Calculated properties

LDA run on CaAu2AgZn2 (space group P-3m1), (10-10) surface, 7.7 Å film (remark: doubtful: it includes the strain energy of another functional's geometry) finished: surface energy = 1.70 J m⁻²
r²SCAN run on Zr₂NiAsP (112̄0) surface (space group P6₃/mmc, #194), slab thickness = 7.6 Å finished: surface energy = 1.87 J m⁻²
LDA run on IrAl3 (space group Pnma), (100) surface, 10.6 Å film (remark: doubtful: it includes the strain energy of another functional's geometry) finished: surface energy = 2.33 J m⁻²
WC run on RhIr₂Te₆ (100) surface (space group C2/m, #12), slab thickness = 10.0 Å (remark: doubtful: it includes the strain energy of another functional's geometry) finished: surface energy = 0.68 J m⁻²